diffusion of the interstitial O along the (112)[1-10] symmetric tilt grain boundary in θ-CuAl2 / RPBE (remark: not checked against measurements) / point-defect segregation energy from bulk CuAl₂ (negative if exothermic): -0.23 eV
Al₀.₂₅Ga₀.₇₅As grown pseudomorphically on GaAs(001), As atom (bonded to 1 Al at 2.43 Å and 3 Ga at 2.45 to 2.48 Å; 4.1 Å from the defect's centre; 4.9 Å into the Al0.25Ga0.75As from the interface) at Ga on As's site (charge -1; spin moment 1 μB; 4.9 Å into the Al0.25Ga0.75As from the interface) in a stack / HSE06 ΔSCF (remark: atoms' shifts narrowly missed their lab check; one small model of the interface; the alloy is an ordered stand-in; the mean of any spin-split line; not converged with the cell's size) / As 3d core-level shift relative to the same atom in the defect-free structure: -0.39 eV
non-crystalline As₂Se₃, reaction Se-Se + HF → Se-F + H-Se of one molecule with one Se-Se bond, at one 2.37 Å bond picked as typical, with the attacked Se bonded to 1 Se and 1 As, and the leaving Se to 1 Se and 1 As at an angle of 90° to the bond / PBE0-D3(BJ) on r²SCAN+rVV10 geometries (remark: the same calculation in r2SCAN+rVV10 missed its lab check on reaction energies; a learned potential made the glass) / energy of reaction from the separated gas molecule and glass, negative when energetically favored: 1.55 eV
bare Pt(111) slab, C atom (in CH3Ga; bonded to 3 H and Ga) of reacted GaMe3 (split into CH3Ga (on Pt) and 2 × CH3 (on Pt)), coverage 0.94 per nm² / r²SCAN ΔSCF on r²SCAN+rVV10 geometries (remark: not checked against measurements; other products may be lower) / work-function-corrected C 1s BE shift (adsorbate-free surface Φ added) relative to C coordinated to 3 H and one Ga in trimethylgallium (TMG) vapor: -0.21 eV / initial-state part of the C 1s shift (relative to C bonded to 3 H and Ga in gaseous GaMe3, after adding the adsorbate-free surface's work function): 1.92 eV / final-state (screening) part of the C 1s shift (relative to C bonded to 3 H and Ga in gaseous GaMe3, after adding the adsorbate-free surface's work function): -2.13 eV
monoclinic hafnium(IV) oxide, sulfur incorporated on the oxygen sublattice neighboring scandium incorporated on the hafnium sublattice, in its lowest form at each charge / DD-r²SCAN (remark: not checked against measurements) / algebraically smallest eigenvalue of Pij, the elastic dipole tensor, in the +3 charge state with EF at the valence-band edge (positive if the crystal expands): 1.2 eV / P2 (principal elastic dipole components ordered P1 ≤ P2 ≤ P3, positive = expansive), q = +3, EF = E_VBM: 7.8 eV / P1 in the +3 charge state for EF = Ev (elastic dipole principal values ordered P1 ≥ P2 ≥ P3, positive for dilatation of the crystal): 20.0 eV
H₂Se adsorbate on a clean TiSi₂(001) substrate (C54 phase), coverage 0.64 per nm², intact / optB88-vdW (remark: not checked against measurements; the thin slab distorts; the surface is metastable, as it has a lower form; at best metastable, as a reacted form is lower in r2SCAN+rVV10) / electronic adsorption energy ΔE_ads, exothermic negative: -0.95 eV
low-density amorphous InGaZnO₄ (5.53 g/cm³) with one O atom replaced by F, at an O site originally bonded to In at 2.13 Å, In at 2.16 Å, In at 2.22 Å, In at 2.34 Å / DD-PBE0 (remark: a learned potential made the glass; not checked against measurements; one site in one model) / Fermi level, counted upwards from the conduction band minimum, at which the ion takes two electrons and parts into a neutral O vacancy and a distant ion (charge +1): -0.25 eV
amorphous GaZnO_x (Ga/Zn = 5/1), Ga atom (neighbours O at 1.90, 1.93, 2.00 and 2.08 Å; H at 1.63 Å; nearest metal Ga at 2.85 Å; 1.63 Å from the defect) at interstitial H (charge -1; as H on metal; nearest metals Ga at 1.6 Å, Ga at 1.6 Å, Ga at 2.9 Å, Ga at 3.0 Å and Ga at 3.3 Å) / HSE06 on r²SCAN geometries (remark: such values missed their lab check; a learned potential made the glass; usually not the lowest form at this charge) / ⁷¹Ga QCC (C_Q): -22.1 MHz / EFG tensor asymmetry: 0.64
gas-phase protolysis MoH(CH3O)Cp2 + CH3OH → Mo(CH3O)2Cp2 + H2 / transition-state theory with Eckart tunneling on r²SCAN-D4//ωB97X-D3(BJ) (remark: the same calculation in ωB97M-V missed its lab check on rates) / log10 of the high-pressure-limit rate constant (cm³ molecule⁻¹ s⁻¹) at 100 °C: -37.4 / log10 of the high-pressure-limit rate constant (cm³ molecule⁻¹ s⁻¹) at 200 °C: -32.5 / log10 of the high-pressure-limit rate constant (cm³ molecule⁻¹ s⁻¹) at 300 °C: -29.2 / log10 of the high-pressure-limit rate constant (cm³ molecule⁻¹ s⁻¹) at 400 °C: -26.9
V_O near the amorphous-Al₂O₃/ZnO(112̄0) interface, 0.5 Å into the ZnO from interface 1, total charge +2, reaction: H in the O vacancy + H on a nearby anion → the vacancy + H2 / HISS + transition-state theory with a kT/h prefactor (remark: one path at one site in one model; the reactants have a lower arrangement; not checked against measurements) / base-10 logarithm of the zero-point-corrected forward rate in s⁻¹ at 125 °C: 1.2 / base-10 logarithm of the zero-point-corrected forward rate in s⁻¹ at 400 °C: 6.2
amorphous InZnO_x (In/Zn = 1/1), O atom (bonded to 2 In and 2 Zn; 3.19 Å from the defect) at an O vacancy holding one H (charge +1; as H on metal; the missing O was bonded to 1 In and 3 Zn; nearest metals Zn at 2.0 Å, In at 2.2 Å, Zn at 2.3 Å, In at 3.0 Å and Zn at 3.1 Å) / HSE06 on r²SCAN geometries (remark: such values missed their lab check; a learned potential made the glass; includes a lasting rearrangement of the glass) / ¹⁷O quadrupolar coupling constant C_Q: 2.41 MHz
layered hexagonal (held flat) GaN with In on 16.7% of the cation sites, clamped to the wurtzite phase's (0001) plane at +1% biaxial strain, one quasi-random Ga40In8N48 cell / DFT (r2SCAN) (remark: not checked against measurements) / energy difference from the wurtzite film, E − E_film(wurtzite): 498.4 meV per formula unit
InAs (F-43m), cleavage on the (100) plane, cut between atomic planes 1.53 Å apart, with In outermost on one side and As on the other / PBEsol on rescaled r²SCAN geometries (remark: not checked against measurements; may be of another magnetic state) / maximum traction under rigid separation (estimated at the r2SCAN peak-traction opening): 17.8 GPa
hydroxyl-covered hexagonal La₂O₃(0001) bearing 10.0 OH groups per square nanometer, N atom (in C6H6N; bonded to H and C, and to 2 La of the surface) of the adsorbed product of the step OH* + aniline → NHPh* + H2O, coverage 0.83 per nm² / r²SCAN ΔSCF on r²SCAN+rVV10 geometries (remark: not checked against measurements; one of several forms of this termination; the surface is metastable, as it has a lower form; the product may have lower forms; a little less sure, as it converged slowly) / N 1s binding energy shift relative to N bonded to 2 H and C in gas-phase aniline: -4.50 eV / final-state (screening) part of the N 1s shift (relative to N bonded to 2 H and C in gaseous aniline): -2.19 eV
BN (F-43m), recoiling B atom, bonded to 4 N, 184-atom cell at 0 K, kicked along [-1 0.15 0.55], 46° from pointing at a bonded neighbour, on a line that passes 0.7 Å from the N atom 2.9 Å ahead, one trajectory after a recoil of 97.2 eV / r²SCAN molecular dynamics / E_pot(t = 258.46 fs) − E_pot(perfect crystal): 31.97 eV
Hf₀.₅Zr₀.₅O₂:Li (6.25 cat%) in the monoclinic P21/c phase with compensating V_O on 4.69% of sites, stress-free, one quasi-random Hf15Zr15Li2O61 cell / DFT (r2SCAN) (remark: not checked against measurements) / mean high-frequency relative permittivity: 4.52
YAG (yttrium aluminium garnet), calcium incorporated on the aluminum sublattice, on the 16a site with 6 O neighbours at a mean 1.92 Å, in the growth that favours it most, with chemical potentials relative to the elements of -5.31 eV for Ca and -6.85 eV for Al / r²SCAN with HSE06 band edges (remark: not converged with the cell's size; not checked against measurements) / E_form at the VBM (q = +1): 2.29 eV / E_form at the VBM (q = -1): 3.87 eV / defect formation energy with EF halfway between the VBM and CBM: 0.74 eV
clean surface of Al₂O₃ in the amorphous phase, C atom (in C2H3O2; bonded to 2 O and C) of reacted acetic acid (split into C2H3O2 (on Al) and H (on O)), coverage 0.90 per nm² / r²SCAN on r²SCAN+rVV10 geometries (remark: one small patch, and a learned potential made the glass; other products may be lower) / Bader atomic charge q(C) in the electronic ground state: 1.61 e
reaction of the F⁻ anion with the silicon nitride model compound SiF₃-NHSiH₃ to break the Si–N bond under aqueous conditions, 6 further explicit waters, etchant at 1 mol/L, associative path / PBE0-D3(BJ)/SMD//B3LYP-D4 (remark: this method missed its lab check) / Gibbs free energy of the third intermediate (adduct) relative to the separated reactants at 25 °C: -5.4 kJ mol⁻¹ / ΔG(separated reactants → adduct Int4) at 25 °C: -54.8 kJ mol⁻¹ / G(TS5, Si–N cleavage) − G(separated reactants) at 25 °C: -33.4 kJ mol⁻¹ / ΔG(separated reactants → product complex) at 25 °C: -50.0 kJ mol⁻¹
one Cl atom on free-standing graphene with a divacancy whose 4 rim atoms each carry one H / RPBE-D3(0) on r²SCAN+rVV10 geometries (remark: r2SCAN+rVV10 missed the one such barrier measured; the atom probably desorbs more easily than it passes; partly strain, at r2SCAN+rVV10's lattice constant) / through-sheet diffusion barrier measured from the landing position: 3.74 eV
the reaction CH2CNCCH2* → CH2CNCCH* + H* on Co/Si-terminated CoSi2(110) / harmonic transition-state theory on optB88-vdW//rev-vdW-DF2 (remark: the same calculation in rev-vdW-DF2 missed its lab check on barriers) / log10 of the forward rate constant in s⁻¹ at 200 °C: 3.6 / log10 of the forward rate constant in s⁻¹ at 300 °C: 5.2 / log10 of the forward rate constant in s⁻¹ at 400 °C: 6.4 / lg(k_rev/s⁻¹) at 300 °C, site-normalised, unit coverages: 9.5
pristine monoclinic ZrO₂(1̄11), C atom (bonded to 3 H and N; one of 4 alike) of intact adsorbed SiMe2(NMe2)2, coverage 0.75 per nm² / r²SCAN ΔSCF on r²SCAN+rVV10 geometries (remark: not checked against measurements) / C 1s core-electron binding energy shift (ΔCEBE) from C with 3 H and one N as bonded neighbors in an isolated Me2Si(NMe2)2 molecule: -0.05 eV
orthorhombic molybdenum mononitride (Pnma), tin interstitial / PBEsol on r²SCAN geometries (remark: not checked against measurements; the perfect host can distort, which makes this less sure; it pushes an atom of Mo off its site) / E_sol(Sn) vs. bulk Sn: 10.98 eV
germanium, substitutional arsenic neighboring substitutional bismuth, in its lowest form at each charge / hybrid DFT (HSE06) (remark: the pair may not be bound) / Ω_rel for q = +2 with EF at the valence-band maximum: 20.6 Å^3 / ΔV_rel (q = +2, EF = EC): 36.8 Å^3 / change in formation energy per unit tensile biaxial strain in the (001) plane for charge state +2 with the Fermi level at the valence band maximum: -121 meV/% / lowest slope of formation energy vs. tensile strain among defect orientations, uniaxial stress along [110], charge +2, Fermi level at the valence band maximum: -61 meV/% / maximum strain derivative of the defect formation energy over orientations, uniaxial tension along [110], charge state +2, Fermi level at the VBM: -58 meV/%